At the r2SCAN+U level, manganese titanate (Cmcm) shows a mean phonon frequency (Mn) of 198 cm-1, a mean phonon frequency (Ti) of 361 cm-1 and a mean phonon frequency (O) of 416 cm-1.
At the r2SCAN+U level, SnIn2NiO6 (R3) shows a mean phonon frequency (Ni) of 210 cm-1, a mean phonon frequency (In) of 174 cm-1, a mean phonon frequency (Sn) of 213 cm-1 and a mean phonon frequency (O) of 443 cm-1.
According to r2SCAN, sodium aluminum molybdate (C2/c) has a mean phonon frequency (Na) of 156 cm-1, a mean phonon frequency (Al) of 398 cm-1, a mean phonon frequency (Mo) of 302 cm-1 and a mean phonon frequency (O) of 457 cm-1.
According to r2SCAN, PtLaSbO6 (P312) has a mean phonon frequency (La) of 121 cm-1, a mean phonon frequency (Pt) of 200 cm-1, a mean phonon frequency (Sb) of 238 cm-1 and a mean phonon frequency (O) of 457 cm-1.
At the r2SCAN+rVV10 level, C2H3K2O5P (P2_1/c) shows a mean phonon frequency (K) of 131 cm-1, a mean phonon frequency (H) of 1628 cm-1, a mean phonon frequency (C) of 885 cm-1, a mean phonon frequency (P) of 598 cm-1 and a mean phonon frequency (O) of 477 cm-1.
At the r2SCAN level, RbSbSO4F2 (Pna2_1) shows a mean phonon frequency (Rb) of 71 cm-1, a mean phonon frequency (Sb) of 150 cm-1, a mean phonon frequency (S) of 669 cm-1, a mean phonon frequency (O) of 476 cm-1 and a mean phonon frequency (F) of 287 cm-1.
At the r2SCAN+rVV10 level, AlBS3 (Cmc2_1) shows a mean phonon frequency (Al) of 312 cm-1, a mean phonon frequency (B) of 556 cm-1 and a mean phonon frequency (S) of 294 cm-1.
At the r2SCAN level, ZnNaKO2 (C2/c) shows a mean phonon frequency (K) of 118 cm-1, a mean phonon frequency (Na) of 235 cm-1, a mean phonon frequency (Zn) of 183 cm-1 and a mean phonon frequency (O) of 349 cm-1.